Simulation summary

Mo(321) with adsorbed Al(CH3)2Cl | detailed balance with unit sticking on RPBE//rev-vdW-DF2 (remark: the same calculation in rev-vdW-DF2 missed its lab check on binding energies; some starts fell apart, so it may be short-lived) | log10 of the desorption rate constant in s⁻¹ (200 °C): 4.2 | log10 of the desorption rate constant in s⁻¹ (300 °C): 6.7 | log10 of the desorption rate constant in s⁻¹ (400 °C): 8.4
Ir(111) with adsorbed NH3 | detailed balance with unit sticking on optB88-vdW//rev-vdW-DF2 (remark: the same calculation in rev-vdW-DF2 missed its lab check on binding energies) | log10 of the desorption rate constant in s⁻¹ (200 °C): 3.1 | log10 of the desorption rate constant in s⁻¹ (300 °C): 5.2 | log10 of the desorption rate constant in s⁻¹ (400 °C): 6.7
Al(N(CH3)2)Cl2 adsorbed on Al/Sc-terminated Al3Sc(111) | detailed balance with unit sticking on optB88-vdW//rev-vdW-DF2 (remark: the same calculation in rev-vdW-DF2 missed its lab check on binding energies) | log10 of the desorption rate constant in s⁻¹ (200 °C): -3.5 | log10 of the desorption rate constant in s⁻¹ (300 °C): 0.2 | log10 of the desorption rate constant in s⁻¹ (400 °C): 2.8
CH3 adsorbed on Si-terminated C49-TiSi2(021) (axes a < c < b) | detailed balance with unit sticking on RPBE//rev-vdW-DF2 (remark: the same calculation in rev-vdW-DF2 missed its lab check on binding energies) | log10 of the desorption rate constant in s⁻¹ (200 °C): -5.2 | log10 of the desorption rate constant in s⁻¹ (300 °C): -1.4 | log10 of the desorption rate constant in s⁻¹ (400 °C): 1.2
Ru(0001) with adsorbed RuOF4 | detailed balance with unit sticking on r²SCAN+rVV10//rev-vdW-DF2 (remark: the same calculation in rev-vdW-DF2 missed its lab check on binding energies) | log10 of the desorption rate constant in s⁻¹ (200 °C): -39.6 | log10 of the desorption rate constant in s⁻¹ (300 °C): -29.7 | log10 of the desorption rate constant in s⁻¹ (400 °C): -22.7
SiI2 on Si-terminated Mo5Si3(110) | detailed balance with unit sticking on rev-vdW-DF2 (remark: this method missed its lab check on binding energies) | log10 of the desorption rate constant in s⁻¹ (200 °C): -11.7 | log10 of the desorption rate constant in s⁻¹ (300 °C): -6.7 | log10 of the desorption rate constant in s⁻¹ (400 °C): -3.1
CH2NH adsorbed on Co/Si-terminated CoSi(100) | detailed balance with unit sticking on optB88-vdW//rev-vdW-DF2 (remark: the same calculation in rev-vdW-DF2 missed its lab check on binding energies) | log10 of the desorption rate constant in s⁻¹ (200 °C): -1.6 | log10 of the desorption rate constant in s⁻¹ (300 °C): 1.8 | log10 of the desorption rate constant in s⁻¹ (400 °C): 4.1
SiCl2 adsorbed on Ni/Si-terminated NiSi(010) (axes b < a < c) | detailed balance with unit sticking on r²SCAN+rVV10//rev-vdW-DF2 (remark: the same calculation in rev-vdW-DF2 missed its lab check on binding energies) | log10 of the desorption rate constant in s⁻¹ (200 °C): -15.8 | log10 of the desorption rate constant in s⁻¹ (300 °C): -10.1 | log10 of the desorption rate constant in s⁻¹ (400 °C): -6.1
cyclo-CH(CH2CH3)CH2CH2CH2CH2_ads at the Al/Ni-terminated NiAl(110) surface | detailed balance with unit sticking on r²SCAN+rVV10//rev-vdW-DF2 (remark: the same calculation in rev-vdW-DF2 missed its lab check on binding energies) | log10 of the desorption rate constant in s⁻¹ (200 °C): 10.8 | log10 of the desorption rate constant in s⁻¹ (300 °C): 11.7 | log10 of the desorption rate constant in s⁻¹ (400 °C): 12.4
c-C5H6/CoSi2(110) (Co/Si-terminated) | detailed balance with unit sticking on r²SCAN+rVV10//rev-vdW-DF2 (remark: the same calculation in rev-vdW-DF2 missed its lab check on binding energies) | log10 of the desorption rate constant in s⁻¹ (200 °C): -1.0 | log10 of the desorption rate constant in s⁻¹ (300 °C): 2.4 | log10 of the desorption rate constant in s⁻¹ (400 °C): 4.8
Mo((CH3)3CN)2(N(CH3)2)2 adsorbed on Si-terminated hexagonal MoSi2(10-11) | detailed balance with unit sticking on optB88-vdW//rev-vdW-DF2 (remark: the same calculation in rev-vdW-DF2 missed its lab check on binding energies; some starts fell apart, so it may be short-lived) | log10 of the desorption rate constant in s⁻¹ (200 °C): -0.1 | log10 of the desorption rate constant in s⁻¹ (300 °C): 4.1 | log10 of the desorption rate constant in s⁻¹ (400 °C): 7.0
NO on Al-terminated θ-CuAl2(001) | detailed balance with unit sticking on r²SCAN+rVV10//rev-vdW-DF2 (remark: the same calculation in rev-vdW-DF2 missed its lab check on binding energies; some starts fell apart, so it may be short-lived) | log10 of the desorption rate constant in s⁻¹ (200 °C): -19.0 | log10 of the desorption rate constant in s⁻¹ (300 °C): -12.7 | log10 of the desorption rate constant in s⁻¹ (400 °C): -8.4
AlFI2 on Al-terminated Al3Ta(110) | detailed balance with unit sticking on optB88-vdW//rev-vdW-DF2 (remark: the same calculation in rev-vdW-DF2 missed its lab check on binding energies) | log10 of the desorption rate constant in s⁻¹ (200 °C): -9.5 | log10 of the desorption rate constant in s⁻¹ (300 °C): -4.8 | log10 of the desorption rate constant in s⁻¹ (400 °C): -1.6
Co(0001) with adsorbed CHCOH | detailed balance with unit sticking on rev-vdW-DF2 (remark: this method missed its lab check on binding energies) | log10 of the desorption rate constant in s⁻¹ (200 °C): -16.8 | log10 of the desorption rate constant in s⁻¹ (300 °C): -10.8 | log10 of the desorption rate constant in s⁻¹ (400 °C): -6.6
Al(CH3CH(CH2)CH3)F2 adsorbed on Al-terminated Al3Ti(110) | detailed balance with unit sticking on r²SCAN+rVV10//rev-vdW-DF2 (remark: the same calculation in rev-vdW-DF2 missed its lab check on binding energies) | log10 of the desorption rate constant in s⁻¹ (200 °C): -5.0 | log10 of the desorption rate constant in s⁻¹ (300 °C): -1.0 | log10 of the desorption rate constant in s⁻¹ (400 °C): 1.8
cyclo-C(CHCH3)CHCHCHCH_ads at the Al/Co-terminated CoAl(110) surface | detailed balance with unit sticking on rev-vdW-DF2 (remark: this method missed its lab check on binding energies) | log10 of the desorption rate constant in s⁻¹ (200 °C): -6.6 | log10 of the desorption rate constant in s⁻¹ (300 °C): -2.2 | log10 of the desorption rate constant in s⁻¹ (400 °C): 0.8
W(110) with adsorbed WOI3 | detailed balance with unit sticking on RPBE//rev-vdW-DF2 (remark: the same calculation in rev-vdW-DF2 missed its lab check on binding energies; some starts fell apart, so it may be short-lived) | log10 of the desorption rate constant in s⁻¹ (200 °C): -22.0 | log10 of the desorption rate constant in s⁻¹ (300 °C): -14.8 | log10 of the desorption rate constant in s⁻¹ (400 °C): -9.8
Rh(111) with adsorbed N2O | detailed balance with unit sticking on rev-vdW-DF2 (remark: this method missed its lab check on binding energies) | log10 of the desorption rate constant in s⁻¹ (200 °C): 10.1 | log10 of the desorption rate constant in s⁻¹ (300 °C): 11.2 | log10 of the desorption rate constant in s⁻¹ (400 °C): 11.9
NiCp(NO) adsorbed on Ni(111) | detailed balance with unit sticking on r²SCAN+rVV10//rev-vdW-DF2 (remark: the same calculation in rev-vdW-DF2 missed its lab check on binding energies) | log10 of the desorption rate constant in s⁻¹ (200 °C): -9.6 | log10 of the desorption rate constant in s⁻¹ (300 °C): -5.0 | log10 of the desorption rate constant in s⁻¹ (400 °C): -1.7
SiCl3I* on Si-terminated t-WSi2(112) | detailed balance with unit sticking on r²SCAN+rVV10//rev-vdW-DF2 (remark: the same calculation in rev-vdW-DF2 missed its lab check on binding energies) | log10 of the desorption rate constant in s⁻¹ (200 °C): 11.6 | log10 of the desorption rate constant in s⁻¹ (300 °C): 12.4 | log10 of the desorption rate constant in s⁻¹ (400 °C): 12.9
SiI3CH2CHCH2 adsorbate on Ni-terminated δ-Ni2Si(100) (lattice axes b < a < c) | detailed balance with unit sticking on rev-vdW-DF2 (remark: this method missed its lab check on binding energies; some starts fell apart, so it may be short-lived) | log10 of the desorption rate constant in s⁻¹ (200 °C): -5.7 | log10 of the desorption rate constant in s⁻¹ (300 °C): -1.3 | log10 of the desorption rate constant in s⁻¹ (400 °C): 1.8
TaI5 on Si-terminated TaSi2(10-12) | detailed balance with unit sticking on rev-vdW-DF2 (remark: this method missed its lab check on binding energies; some starts fell apart, so it may be short-lived) | log10 of the desorption rate constant in s⁻¹ (200 °C): -11.2 | log10 of the desorption rate constant in s⁻¹ (300 °C): -6.2 | log10 of the desorption rate constant in s⁻¹ (400 °C): -2.6
CH2CO adsorbed on Si-terminated IrSi(011) (axes b < a < c) | detailed balance with unit sticking on r²SCAN+rVV10//rev-vdW-DF2 (remark: the same calculation in rev-vdW-DF2 missed its lab check on binding energies) | log10 of the desorption rate constant in s⁻¹ (200 °C): -6.8 | log10 of the desorption rate constant in s⁻¹ (300 °C): -2.4 | log10 of the desorption rate constant in s⁻¹ (400 °C): 0.6
(CH3)3CNH2 on Si-terminated Mo3Si(110) | detailed balance with unit sticking on rev-vdW-DF2 (remark: this method missed its lab check on binding energies) | log10 of the desorption rate constant in s⁻¹ (200 °C): 5.3 | log10 of the desorption rate constant in s⁻¹ (300 °C): 7.4 | log10 of the desorption rate constant in s⁻¹ (400 °C): 8.9
Al(N(CH3)2)2Cp adsorbed on Al-terminated RuAl(100) | detailed balance with unit sticking on rev-vdW-DF2 (remark: this method missed its lab check on binding energies) | log10 of the desorption rate constant in s⁻¹ (200 °C): -11.6 | log10 of the desorption rate constant in s⁻¹ (300 °C): -5.7 | log10 of the desorption rate constant in s⁻¹ (400 °C): -1.7